Simulation summary

| Crystal | Symmetry | System | Method | Remark | Result | observed |
|---|---|---|---|---|---|---|
| La2Zn3Ga6 | P-62m | - | r2SCAN | - | ρ 6.79 g/cm3; cohesive energy 3.16 eV atom⁻¹; total density of states (TDOS) at EF 0.394 per eV per atom | - |
| LiGaGe₂Si₅As₂ | #8 | - | r2SCAN+rVV10 | - | magnetic moment per atom 0.00 μ_B/atom | - |
| Mn₂TiO₆ | #136 | temperature: 300 | Boltzmann equation in r2SCAN | without scattering by spins | average lattice thermal conductivity at 300 K from the Boltzmann transport equation with r2SCAN 20.03 W/m·K; lattice contribution to the thermal conductivity along the least conducting axis at 300 K, calculated by solving the BTE with the r²SCAN functional 16.93 W/m·K; r2SCAN Boltzmann-transport lattice thermal conductivity anisotropy (highest/lowest direction) at 300 K 1.55 | - |
| BaLa₂Si₂S₂ | #166 | - | r2SCAN | - | bulk modulus K 67 GPa | - |
| Ba₂LaAuO₆ | #148 | - | r2SCAN | - | atomic volume 15.9 Å3/atom | - |
| sodium superoxide (NaO₂) | #15 | - | HSE06+D3 | - | enthalpy of formation -0.82 eV atom⁻¹ | NaO2 (disordered pyrite, Fm-3m): formation enthalpy = -259 kJ/mol (298 K) |
| TaNb₂Mo₃(112̄0) surface | #164 | - | r2SCAN | - | work function Φ 4.54 eV | - |
| Mg₅ZnSb₃As | #156 | temperature: 300 | Boltzmann equation in PET-MAD, on a structure that the potential relaxed and DFT didn't | - | mean LTC at 300 K (phonon Boltzmann equation, machine-learned force field) 0.70 W/m·K; MLIP-BTE lattice thermal conductivity κL in the best-conducting direction at 300 K 0.71 W/m·K; lowest directional lattice thermal conductivity at 300 K from the Boltzmann transport equation with a machine-learning interatomic potential 0.67 W/m·K; ratio of largest to smallest principal lattice thermal conductivity at 300 K from the phonon Boltzmann equation with a machine-learnt potential 1.07; isotropic average of κl at 300 K in the absence of isotopic disorder (MLFF-based Boltzmann transport calculation) 0.71 W/m·K; mean frequency-normalised phonon linewidth at 300 K from MLIP-based Boltzmann transport 7.69 % | - |
| silver niobium oxide (AgNbO₃) | #161 | - | r2SCAN+rVV10 | - | magnetic moment per atom 0.00 μ_B/atom | - |
| Ti2BS | R-3m | (0001) surface | PBEsol | - | work function Φ 5.01 eV | - |
| Ti₄ON₄(110) surface | #87 | - | r2SCAN | - | specific surface energy 1.64 J m⁻² | - |
| LuB₂C₂ | #127 | - | r2SCAN | - | ρ 7.57 g/cm3; energy above the convex hull of competing phases 30 meV atom⁻¹; cohesive energy 6.87 eV atom⁻¹; total density of states (TDOS) at EF 0.15 per eV per atom | - |
| CsRbBiSb | #19 | temperature: 300 | r2SCAN+rVV10 | - | lattice contribution to the thermal conductivity at 300 K, maximized over direction (Boltzmann equation, r2SCAN functional) 0.37 W/m·K; average LTC at 300 K excluding isotope scattering, from r2SCAN Boltzmann transport calculations 0.27 W/m·K; 4ph scattering rate Γ_4ph normalised by the total rate for heat-carrying modes at 300 K (BTE with r2SCAN force constants) 13.0 %; phonon mean-free-path at a normalised accumulated thermal conductivity of 0.5 at 300 K (Peierls–Boltzmann equation, r²SCAN) 9.4 nm; κL along a at 300 K (BTE, r2SCAN) 0.21 W/m·K; BTE-calculated b-direction phonon thermal conductivity κph at 300 K in r2SCAN 0.37 W/m·K | - |
| CdIn₂GeN₄ | #82 | - | r2SCAN | - | enthalpy of formation -0.06 eV atom⁻¹ | - |
| Li₂CuVSe₄ | #111 | - | r2SCAN | - | atomic volume 26.3 Å3/atom | - |
| HfTi₃N₅ | #63 | - | PBEsol | - | bulk modulus K 267 GPa | - |